Within AFQMC on cohesion (against r²SCAN), CuPN2 (I-42d) is found to have an AFQMC correction to the cohesive energy of 0.02 eV atom⁻¹.
Within AFQMC on cohesion (against r²SCAN), AlAs₂CaLi (P3m1) is found to have an AFQMC correction to the cohesive energy of -0.04 eV atom⁻¹.
O₅Sb₂ (C2/c) was studied in AFQMC on cohesion (against r²SCAN+rVV10), where its AFQMC correction to the cohesive energy equals -0.20 eV atom⁻¹.
Within AFQMC on cohesion (against r²SCAN), ilmenite AgO₃Sb (R-3) is found to have an AFQMC correction to the cohesive energy of -0.04 eV atom⁻¹.